Calculated properties

polar orthorhombic (Pca21) HfO₂ with In on 6.25% of the cation sites and compensating vacancies on 1.56% of the O sites, (001) film at +2% biaxial strain, one quasi-random Hf30In2O63 cell, uniform polarization reversal with oxygen crossing the cation planes, through Pbcm by r2SCAN+rVV10 (remark: not checked against measurements) → switching barrier 182.2 meV per formula unit, energy of the reversed state relative to the start, with the dopants left in place 12.6 meV per formula unit, spontaneous polarization (half the charge switched along c) 70.4 μC/cm²